Computed values

Compound, Space group, Functional, Result
Fe₂CoSi, P4mm, DFT-r2SCAN, average interband contribution to Im(ε) in the 800–2500 nm range 32
La₂YSnO, P4/mmm, DFT-r2SCAN, number of electrons in occupied 5s states per Sn atom 1.3; band center ε_5s − E_F of occupied Sn states -7.41 eV; number of electrons in occupied 5p states per Sn atom 2.9; band center ε_5p − E_F of occupied Sn states -2.23 eV; number of electrons in occupied 2p states per O atom 4.7; band center ε_2p − E_F of occupied O states -5.74 eV
PuCl₃, P6₃/m, DFT-r2SCAN, electron effective mass m* 17.00 m_0
CsYbGaS3, Cmcm, r²SCAN+rVV10, bandgap calculated with spin–orbit coupling (SOC) 0.00 eV
NbNiZn, Pmma, DFT-r2SCAN, shortest Zn–Zn distance 2.42 angstrom; shortest Ni–Zn bond length 2.43 angstrom; shortest Nb–Ni bond length 2.62 angstrom
groatite (NaCaMn₂(HPO₄)₂(PO₄)), -, r²SCAN+U, absolute value of the nuclear quadrupole coupling constant of calcium 2.28 MHz; highest pure quadrupole resonance frequency of calcium 0.489 MHz; zz component of the Mn electric-field-gradient tensor in its principal axis system 2.15 ×10²¹ V/m²; EFG asymmetry parameter η at the Mn site 0.59; absolute value of the nuclear quadrupole coupling constant of manganese 17.1 MHz; highest pure quadrupole resonance frequency of manganese 4.85 MHz
K3UNb2O9, P-3m1, r²SCAN+U, zz component of the Nb electric-field-gradient tensor in its principal axis system 0.64 ×10²¹ V/m²; EFG asymmetry parameter η at the Nb site 0.00; absolute value of the nuclear quadrupole coupling constant of niobium 4.99 MHz; highest pure quadrupole resonance frequency of niobium 0.831 MHz
La₂Ni₃Rh, R3̄m, DFT-r2SCAN, volume-normalized absorption cross section of a small nanosphere in water (400–700 nm) 11 μm²/μm³; volume-normalized absorption cross section of a small nanosphere in water (700–1350 nm) 3.8 μm²/μm³
CsCdUTe₃, Cmcm, r²SCAN+rVV10, E_form -1.04 eV per atom
SrTcO₄I, C2/m, r²SCAN+rVV10, splitting of the top two valence bands 0.00 eV
YScRuPt, P4mm, DFT-r2SCAN, imaginary part of the interband dielectric function at 0.5 eV 94; imaginary part of the interband dielectric function at 0.75 eV 74; imaginary part of the interband dielectric function at 1 eV 53; imaginary part of the interband dielectric function at 1.25 eV 36; imaginary part of the interband dielectric function at 1.5 eV 21; imaginary part of the interband dielectric function at 2 eV 15
TiNiIrGa, F4̄3m, DFT-r2SCAN, electron DOS mass m_de 4.0 m_0; effective density of states in the conduction band at 300 K 2e+20 cm⁻³; energy separation to the next conduction band of the same spin 0.17 eV; m_h 0.52 m_0; DOS effective mass m*_DOS (holes) 2.3 m_0; VB effective density of states at 300 K 8.8e+19 cm⁻³
Ti8Bi2Te, C2/m, DFT-r2SCAN, Ti-3d N(E_F) per eV per Ti atom 0.76; Bi-6s N(E_F) per eV per Bi atom 0.016; Bi-6p N(E_F) per eV per Bi atom 0.064; Te-5s N(E_F) per eV per Te atom 0.007; Te-5p N(E_F) per eV per Te atom 0.038
La₃Te₂S₂, C2/m, r²SCAN+rVV10, DOS at E_F with SOC 0.43 per eV per atom
Ti₈MnGa₂, Immm, DFT-r2SCAN, average Bader volume of Ti 13.5 Å³; average Bader volume of Mn 22.0 Å³; average Bader volume of Ga 24.2 Å³
Sc4RhPd5, C2/m, DFT-r2SCAN, imaginary part of the interband dielectric function at 0.5 eV 94; imaginary part of the interband dielectric function at 0.75 eV 46; imaginary part of the interband dielectric function at 1 eV 33; imaginary part of the interband dielectric function at 1.25 eV 25; imaginary part of the interband dielectric function at 1.5 eV 21; imaginary part of the interband dielectric function at 2 eV 16
SrPtSi₂, Cmcm, DFT-r2SCAN, E_form -0.83 eV per atom
La6Ge2TeSe3, C2/m, r²SCAN+rVV10, zz component of the Ge electric-field-gradient tensor in its principal axis system -0.75 ×10²¹ V/m²; EFG asymmetry parameter η at the Ge site 0.92; absolute value of the nuclear quadrupole coupling constant of germanium 3.57 MHz; highest pure quadrupole resonance frequency of germanium 0.553 MHz; zz component of the Te electric-field-gradient tensor in its principal axis system -2.45 ×10²¹ V/m²; EFG asymmetry parameter η at the Te site 0.98
YSiS₃, P2₁/c, DFT-r2SCAN, "pressure derivative of the band gap -30.1 meV/GPa; computed volume deformation potential of the band gap a_V 1.56 eV; computed direct band gap deformation potential ∂E_g,dir/∂ln V 0.81 eV; bulk modulus 51.7 GPa"
SrIr6Ge3Si, P-6m2, DFT-r2SCAN, zz component of the Sr electric-field-gradient tensor in its principal axis system -3.21 ×10²¹ V/m²; EFG asymmetry parameter η at the Sr site 0.00; absolute value of the nuclear quadrupole coupling constant of strontium 23.7 MHz; highest pure quadrupole resonance frequency of strontium 3.95 MHz; zz component of the Ge electric-field-gradient tensor in its principal axis system 6.87 ×10²¹ V/m²; EFG asymmetry parameter η at the Ge site 0.74
Y3Mg2AgAu3, Amm2, DFT-r2SCAN, volume per atom 22.2 Å³/atom
ordered K₀.₅Na₁.₅CuAs, Pm, DFT-r2SCAN, number of electrons in occupied 3p states per K atom 6.0; band center ε_3p − E_VBM of occupied K states -14.40 eV; number of electrons in occupied 3d states per Cu atom 9.8; band center ε_3d − E_VBM of occupied Cu states -2.22 eV; number of electrons in occupied 4s states per As atom 1.7; band center ε_4s − E_VBM of occupied As states -10.14 eV
C₁₂H₁₄HgN₆S₂, P1̄, r²SCAN+rVV10, number of electrons in occupied 1s states per H atom 0.6; band center ε_1s − E_VBM of occupied H states -5.69 eV; number of electrons in occupied 3p states per S atom 4.3; band center ε_3p − E_VBM of occupied S states -3.18 eV
Ti₄VFe₅, P4/mmm, DFT-r2SCAN, elastic constant C11 190 GPa; elastic constant C12 17.5 GPa; elastic constant C13 42.6 GPa; elastic constant C33 220 GPa; elastic constant C44 65.8 GPa; elastic constant C66 68.0 GPa
In₇Bi, Fm3̄m, DFT-r2SCAN, free-carrier plasma energy without interband screening 6.94 eV; energy of the lowest plasmon mode 11.25 eV; LSPR quality factor −ε′/ε″ (λ = 633 nm) 1.6; absorptance averaged over the solar spectrum in the opaque limit 14 %; daylight transmittance of a 10 nm film 13 %; average interband contribution to Im(ε) in the 800–2500 nm range 88
SrLaNiO4, I4mm, DFT-HSE06, largest absolute integrated magnetization in any Ni atomic sphere 1.18 Bohr magnetons
Ba₃Sb₂O₆, P1̄, DFT-r2SCAN, elastic constant C24 -6.1 GPa; elastic constant C25 -1.8 GPa; elastic constant C26 3.0 GPa; elastic constant C34 -5.4 GPa; elastic constant C35 -0.9 GPa; elastic constant C36 1.0 GPa
C₁₆H₁₄F₂O₃S, P1, r²SCAN+rVV10, shortest C–H bond length 1.08 angstrom; shortest C–F bond length 1.35 angstrom; shortest C–C distance 1.38 angstrom; shortest C–O bond length 1.41 angstrom; shortest O–S bond length 1.49 angstrom
Bi₃AuO₇, C222₁, DFT-r2SCAN, ρλ product along the least favorable axis 346 ×10⁻¹⁶ Ω m²
Ga2HfCl4F2, C2/m, r²SCAN+rVV10, computed E_g^dir 3.74 eV; bandgap calculated with spin–orbit coupling (SOC) 3.55 eV
KNi₂Te₃, P3̄m1, r²SCAN+rVV10, zz component of the K electric-field-gradient tensor in its principal axis system -0.84 ×10²¹ V/m²; EFG asymmetry parameter η at the K site 0.00; absolute value of the nuclear quadrupole coupling constant of potassium 1.23 MHz; highest pure quadrupole resonance frequency of potassium 0.613 MHz; zz component of the Te electric-field-gradient tensor in its principal axis system -11.8 ×10²¹ V/m²; EFG asymmetry parameter η at the Te site 0.53
CaIrInSn, Amm2, DFT-r2SCAN, density of states at the Fermi energy 0.40 per eV per atom